{"formula": "AlN", "case": "Na substituting for Al (Na(Al)), charge +2, spin 1, about C3v symmetry, nucleus: Al with 4 N at 1.86 to 1.89 Å, 1.89 Å from the atom with the most spin, mean of 6 alike", "xc": "DD-PBE0 on HSE06 geometries", "remark": "the ground state is unsure; may be spin-contaminated", "quadrupole coupling constant C_Q(²⁷Al) [MHz]": 4.77, "net spin within the atom's Voronoi cell [electrons]": -0.002}
{"formula": "sapphire (Al2O3)", "case": "Ge substituting for Al next to F substituting for O (Ge(Al)–F(O)), charge -1, spin 1/2, about C1 symmetry, nucleus: Al with 6 O at 1.87 to 2.03 Å, 3.03 Å from the atom with the most spin", "xc": "r2SCAN on HSE06 geometries", "remark": "this charge is never the stable one", "quadrupole coupling constant C_Q(²⁷Al) [MHz]": 3.07, "net spin within the atom's Voronoi cell [electrons]": 0.045}
{"formula": "monoclinic ZrO2", "sg": "P21/c", "case": "Al on Zr's site next to Al on Zr's site, charge -1, spin 1/2, about C1 symmetry, nucleus: Al with 6 O at 1.88 to 2.01 Å, part of the defect, 1.92 Å from the atom with the most spin", "xc": "HSE06 hybrid DFT", "remark": "this charge is never the stable one", "quadrupole coupling constant C_Q(²⁷Al) [MHz]": 3.53, "quadrupolar asymmetry parameter η_Q": 0.23, "net spin within the atom's Voronoi cell [electrons]": -0.007, "net s-electron spin within the atom's projector augmented-wave sphere [electrons]": -0.002, "net p-electron spin within the atom's projector augmented-wave sphere [electrons]": -0.004, "integrated d spin density inside the atomic PAW sphere [electrons]": -0.001}
{"formula": "HfZrO4", "sg": "Pc", "case": "W substituting for Hf next to Al substituting for Hf (W(Hf)–Al(Hf)), polar orthorhombic phase, Hf and Zr in alternate (001) planes, charge -1, spin 1, about C1 symmetry, nucleus: Al with 6 O at 1.89 to 2.13 Å, part of the defect, 3.72 Å from the atom with the most spin", "xc": "HSE06 hybrid DFT", "quadrupole coupling constant C_Q(²⁷Al) [MHz]": 2.43, "quadrupolar asymmetry parameter η_Q": 0.50, "net spin within the atom's Voronoi cell [electrons]": 0.003, "net s-electron spin within the atom's projector augmented-wave sphere [electrons]": 0.001, "net p-electron spin within the atom's projector augmented-wave sphere [electrons]": 0.001}